Computed values

## BeCdGe2As4 (I-4)
DFT-r2SCAN results
E_f: -0.16 eV/atom

## AuAg4 (Immm)
DFT-PBEsol results
atomic volume: 16.7 Å3/atom

## Pt2AuAl (P4/mmm), in the Pt2CuAl lattice
r²SCAN+rVV10 results
density of states within about 0.2 eV of the Fermi energy: 0.195 states/eV per atom

## GeSbSe3 (R3m), on the lattice of GeSbTe3
rVV10 results
remark: without LO-TO splitting
ω_max(Γ): 178 cm⁻¹

## Mg2SrS3 (P-3m1)
DFT-r2SCAN results
hole effective mass m_h* harmonically averaged over directions: 0.517 mₑ

## Cd2STe (P-4m2), +3.6% uniaxial strain along [100]
DFT-PBEsol results
strain energy: 5.000 meV per atom
applied uniaxial stress (σ > 0 for tension): 1.551 GPa

## calcium pyrotantalate (Ca2Ta2O7) (C2/m)
r²SCAN+D3(BJ) results
mean electronic dielectric constant ε_∞: 3.217
direction-averaged n(0): 1.794

## MnNiIrPt (Pmmm)
DFT-PBEsol results
net magnetization: 0.89 μ_B/atom

## Sr2CuZn (R3m), in the Sr2PtZn lattice
DFT-PBEsol results
remark: without LO-TO splitting
ω_max(Γ): 163 cm⁻¹

## Rh5Ru (P4/mmm)
DFT-HSE06 results
remark: doubtful: it includes the strain energy of another functional's geometry
E_f: 0.01 eV/atom

## Na2LiAs9 (C2/m)
DFT-r2SCAN results
remark: without LO-TO splitting
ω_max(Γ): 450 cm⁻¹

## TiGaSi (Cmcm), -0.8% [010] uniaxial strain
DFT-PBEsol results
wavenumber of the lowest-lying optical phonon at the Brillouin zone centre (negative if imaginary): 110.5 cm⁻¹

## ZnCdSi2P3As (P1)
DFT-HSE06 results
E_f: -0.30 eV/atom

## RuAl2 (I4/mmm)
DFT-HSE06 results
atomic volume: 13.6 Å3/atom

## RuRh3Al4 (Pmmm)
DFT-r2SCAN results
room-temperature resistivity: 3.0 micro-ohm cm

## Cu2ZrS3 (C2/m)
DFT-HSE06 results
calculated band gap E_g: 1.52 eV